First-principles data

r²SCAN+rVV10 predicts that interstitial Cl in Mg3CdTe4 (space group P-43m) (an ordered alloy) (remark: the guest may have taken a host atom's site) has a chlorine Bader net charge at a total defect charge of +1 of -0.91 e.